First-principles data

compound  case  theory  remark  Bader effective charge of ruthenium in the ground state [e]  final-state partial charge on Ru from Bader analysis, including the charge of the core hole [e]
Ru(0001)-(2×2) with 0.25 ML of O in hcp sites  surface Ru atom (bonded to H and 9 Ru, and to B of the adsorbate; 1.2 Å below the adsorbate-free surface's top heavy atom) beside intact adsorbed B2H6, θ = 0.99 nm⁻²  r2SCAN on r2SCAN+rVV10 geometries  at best metastable, as a reacted form is lower  0.01  -0.27